DFT results

Within r²SCAN, Zn_i in Y4C7 [P21/c] is found to have a binding energy of a single interstitial Zn atom of -2.43 eV, an insertion voltage V_ins (one Zn atom added) of -1.21 V, an excess volume of the cell with one added Zn atom over the pristine cell of 14.2 Å^3 and a change in the cell's net magnetic moment due to a single zinc interstitial of 0.00 Bohr magnetons.
Within r²SCAN, Zn_i in tetragonal WSi2 [I4/mmm] is found to have a binding energy of a single interstitial Zn atom of -5.27 eV, an insertion voltage V_ins (one Zn atom added) of -2.63 V, an excess volume of the cell with one added Zn atom over the pristine cell of 19.3 Å^3 and a change in the cell's net magnetic moment due to a single zinc interstitial of 0.00 Bohr magnetons.
Within r²SCAN, Zn_i in ZnSrO2 [Pnma] is found to have a binding energy of a single interstitial Zn atom of -3.57 eV, an insertion voltage V_ins (one Zn atom added) of -1.79 V, an excess volume of the cell with one added Zn atom over the pristine cell of 23.5 Å^3 and a change in the cell's net magnetic moment due to a single zinc interstitial of 0.00 Bohr magnetons.
Within r²SCAN, Zn_i in PtAs [P-3m1] is found to have a binding energy of a single interstitial Zn atom of -0.07 eV, an insertion voltage V_ins (one Zn atom added) of -0.03 V, an excess volume of the cell with one added Zn atom over the pristine cell of 6.2 Å^3 and a change in the cell's net magnetic moment due to a single zinc interstitial of 0.00 Bohr magnetons.
Zn_i in TiHfN2 [R-3m] was studied in r²SCAN, where its binding energy of a single interstitial Zn atom equals -7.71 eV, its insertion voltage V_ins (one Zn atom added) equals -3.86 V, its excess volume of the cell with one added Zn atom over the pristine cell equals 19.6 Å^3 and its change in the cell's net magnetic moment due to a single zinc interstitial equals 0.00 Bohr magnetons.
Within r²SCAN, Zn_i in A15 Nb3Te (remark: with the framework broken) is found to have a binding energy of a single interstitial Zn atom of -5.31 eV.
Within r²SCAN, Zn_i in Ti5P3 [Pnma] is found to have a binding energy of a single interstitial Zn atom of -3.27 eV, an insertion voltage V_ins (one Zn atom added) of -1.64 V, an excess volume of the cell with one added Zn atom over the pristine cell of 18.1 Å^3 and a change in the cell's net magnetic moment due to a single zinc interstitial of 0.00 Bohr magnetons.
Within r²SCAN, Zn_i in Co7Fe9 [Pm-3m] (remark: with the framework broken) is found to have a binding energy of a single interstitial Zn atom of -6.25 eV.
Interstitial Zn in SrMg5Ge2 [Immm] was studied in r²SCAN, where its binding energy of a single interstitial Zn atom equals -1.27 eV, its insertion voltage V_ins (one Zn atom added) equals -0.63 V, its excess volume of the cell with one added Zn atom over the pristine cell equals 18.1 Å^3 and its change in the cell's net magnetic moment due to a single zinc interstitial equals 0.00 Bohr magnetons.
Within r²SCAN, Zn_i in ZrCuSiAs-type MnLaAsO is found to have a binding energy of a single interstitial Zn atom of -3.00 eV, an insertion voltage V_ins (one Zn atom added) of -1.50 V, an excess volume of the cell with one added Zn atom over the pristine cell of 21.7 Å^3 and a change in the cell's net magnetic moment due to a single zinc interstitial of 0.00 Bohr magnetons.
Zn_i in AuSr2Ge2 [C2/m] was studied in r²SCAN (remark: with one Au atom pushed out of its site, with the framework broken), where its binding energy of a single interstitial Zn atom equals -0.93 eV.